Calculated properties

Crystal; Space group; Method; Result
Ag6LaSi2; No. 123; r2SCAN meta-GGA; "per-atom electron population of the occupied Si(3p) states 3.1; normalized first moment of the occupied Si 3p projected density of states about EF -3.27 eV"
Nb3Ti3Si2; No. 155; r2SCAN meta-GGA; "elastic tensor component C11 241 GPa; elastic tensor component C12 113 GPa; elastic tensor component C13 127 GPa; elastic tensor component C33 226 GPa; elastic tensor component C44 77.2 GPa; elastic tensor component C14 9.8 GPa"
RbSiHSe3; No. 12; r2SCAN+rVV10; VB1–VB2 splitting 0.05 eV
InRh2Ba3; No. 14; r2SCAN meta-GGA; "per-atom electron population of the occupied In(5p) states 2.4; normalized first moment of the occupied In 5p projected density of states about EF -1.83 eV"
GaAg4Te5; No. 87; r2SCAN+rVV10; theoretical band gap in the presence of spin-orbit coupling 0.00 eV
IrPd2S2; No. 72; r2SCAN meta-GGA; "interband imaginary permittivity ε″ at 3 eV 13; interband imaginary permittivity ε″ at 5 eV 6.0"
C15H11Cl2NOS; P-1; r2SCAN+rVV10 shifted to the HSE06 gap; "refractive index n (λ → ∞) 1.84; electronic contribution to the dielectric constant 3.38; real part of the complex refractive index at 589 nm 1.89; birefringence in the long-wavelength limit 0.195; birefringence at 589 nm 0.220; Abbe value 23"
SnInPt2; No. 59; r2SCAN meta-GGA; "abs. cross section per particle volume (small sphere in water, 400–700 nm) 18 μm²/μm³; abs. cross section per particle volume (small sphere in water, 700–1350 nm) 7.3 μm²/μm³"
PaNaKTe3; No. 11; r2SCAN+rVV10; "average partial charge on potassium by Bader partitioning 0.78 e; average partial charge on sodium by Bader partitioning 0.86 e; average partial charge on protactinium by Bader partitioning 1.92 e; average partial charge on tellurium by Bader partitioning -1.19 e"
HfNi9Al2; P4/mmm; r2SCAN meta-GGA; "elastic tensor component C11 291 GPa; elastic tensor component C12 149 GPa; elastic tensor component C13 164 GPa; elastic tensor component C33 270 GPa; elastic tensor component C44 138 GPa; elastic tensor component C66 130 GPa"
Mg2Rb3I2Br5; No. 139; r2SCAN shifted to the HSE06 gap+SOC; "refractive index n (λ → ∞) 1.80; electronic contribution to the dielectric constant 3.24; real part of the complex refractive index at 589 nm 1.84; birefringence in the long-wavelength limit 0.021; birefringence at 589 nm 0.026; Abbe value 30"
CoAgAl2; P4/mmm; r2SCAN meta-GGA; "EFG tensor eigenvalue Vzz for Al 1.07 ×10²¹ V/m²; ηQ(Al) 0.00; Al quadrupolar coupling magnitude 3.79 MHz; highest NQR transition frequency for Al 1.14 MHz"
RhNiScSi2; No. 119; r2SCAN meta-GGA; "bare plasma frequency ωpl 3.87 eV; root mean square (RMS) electron velocity on the Fermi surface 3.88 ×10⁵ m/s; bulk resistivity × electron mean free path 15.5 ×10⁻¹⁶ Ω m²; minimum plasma frequency 3.12 eV; largest intraband plasma frequency 5.04 eV; ρλ product along the best axis 9.91 ×10⁻¹⁶ Ω m²"
Fe4TiSi3; No. 123; r2SCAN meta-GGA; "conduction-band effective mass parallel to the ab plane 2.7 m_0; electron mass parallel to the c-axis 3.2 m_0"
Zn2Pd3Sc; No. 65; r2SCAN meta-GGA; "mean atoms-in-molecules (AIM) basin volume for Sc 9.8 Å³; mean atoms-in-molecules (AIM) basin volume for Pd 18.4 Å³; mean atoms-in-molecules (AIM) basin volume for Zn 12.6 Å³"
MnCaNaBr6; No. 149; r2SCAN+U+rVV10; magnetization M 0.4 μ_B/atom
PtErF7; No. 14; r2SCAN meta-GGA; "electron DOS effective mass 8.7 m_0; conduction-band effective DOS at 300 K 6.4e+20 cm⁻³; energy separation to the next conduction band 0.00 eV; effective mass of a hole (m*h) 7.5 m_0; density-of-states mass md* for holes 13 m_0; effective density of states for holes at T = 300 K 1.2e+21 cm⁻³"
ScAuSe2; No. 166; r2SCAN+rVV10; "per-atom electron population of the occupied Au(5d) states 9.6; centroid of the occupied Au 5d PDOS (E_VBM = 0) -2.98 eV; per-atom electron population of the occupied Sc(3d) states 1.6; per-atom electron population of the occupied Se(4p) states 4.7; centroid of the occupied Se 4p PDOS (E_VBM = 0) -2.97 eV"
MgBaAs2; No. 139; r2SCAN+rVV10; "abs. cross section per particle volume (small sphere in water, 400–700 nm) 12 μm²/μm³; abs. cross section per particle volume (small sphere in water, 700–1350 nm) 17 μm²/μm³"
Mn2TiO4; P4322; r2SCAN+U; conduction-band effective mass 3.90 m_0
MnCaRbCl5; No. 15; r2SCAN+U+rVV10; conduction-band effective mass 0.87 m_0
Al3NiCa2; No. 194; r2SCAN meta-GGA; "real part of the dielectric constant at a wavelength of 633 nm -3.1; optical dielectric constant (imaginary part, 633 nm) 21"
C8H18ClLiN2O4; Fdd2; r2SCAN+rVV10 shifted to the HSE06 gap; "absorption threshold for vertical transitions at α = 1 μm⁻¹ 6.25 eV; theoretical absorption onset energy minus bandgap 0.06 eV; absorption threshold for vertical transitions at α = 10 μm⁻¹ 6.56 eV; linear absorption coefficient (direct transitions, 589 nm) 0.00 per μm; limiting efficiency of a 0.5-micrometre-thick solar cell based on the direct absorption spectrum 0.0 %"
Ga2PtRhLa; No. 129; r2SCAN meta-GGA; "spectral extent of optical hyperbolicity 0.00 eV; average imaginary part of the interband relative permittivity (800–2500 nm) 40"
Sn2Na2KCl7; No. 44; r2SCAN+rVV10; formation enthalpy -1.7 eV atom⁻¹
Sc3Y13; No. 38; r2SCAN meta-GGA; "NN Sc–Sc separation 3.45 Å; nearest-neighbour Y–Sc distance 3.48 Å; NN Y–Y separation 3.48 Å"
Rh3Ru; No. 123; r2SCAN meta-GGA; "real part of the dielectric constant at a wavelength of 633 nm -36; optical dielectric constant (imaginary part, 633 nm) 37"
TiMn3O8; No. 186; r2SCAN+U; volume 10 Å³/atom
TlAt5; No. 8; r2SCAN+rVV10; volume 48 Å³/atom
ordered AgTe0.5S1.5; No. 36; r2SCAN+rVV10; "me* along a 0.99 m_0; electron mass parallel to the c-axis 1.2 m_0; electron effective mass along the b axis 1.5 m_0"
Pt3Rh2Y; No. 65; r2SCAN meta-GGA; "elastic tensor component C44 76.7 GPa; elastic tensor component C55 77.9 GPa; elastic tensor component C66 82.3 GPa"
YbRa2B6O12; No. 148; r2SCAN meta-GGA; "nearest-neighbour B–O distance 1.32 Å; nearest-neighbour Yb–O distance 2.37 Å; nearest-neighbour Ra–O distance 2.88 Å"